Crystal; Symmetry; Theory; Density [g/cm³]; Energy of cohesion [eV/atom]; D(EF) [per eV per atom]
cubic Lu₃HfN₄; Pm3̄m; r2SCAN; 12.42; 6.85; 0.12